Computed values

Within r²SCAN and r²SCAN+rVV10, V₂MoO₈ (space group #8) (remark: has imaginary modes) is found to have an ε_inf of 5.73, a refractive index n of 2.39, a linear birefringence of 0.625, a R (below Eg) of 0.169, an electronic polarizability αe of 20.8 Å³ per formula unit and a highest polar longitudinal optical phonon frequency of 1083 cm^-1.

La₂ZnNiO₆ (space group #148) was studied in r²SCAN+U, where its ε_inf equals 8.06, its ionic permittivity equals 18.1, its refractive index n equals 2.84, its linear birefringence equals 0.030, its R (below Eg) equals 0.230 and its electronic polarizability αe equals 19.3 Å³ per formula unit.

Within r²SCAN and r²SCAN+rVV10, AgInTeS (space group #24) (remark: has imaginary modes) is found to have an ε_inf of 8.16, a refractive index n of 2.86, a linear birefringence of 0.017, a R (below Eg) of 0.232, an electronic polarizability αe of 19.1 Å³ per formula unit and a highest polar longitudinal optical phonon frequency of 313 cm^-1.

Within HSE06, antiperovskite Ca₃BiN is found to have an ε_inf of 9.14, a refractive index n of 3.02, a linear birefringence of 0.000, a R (below Eg) of 0.253 and an electronic polarizability αe of 20.3 Å³ per formula unit.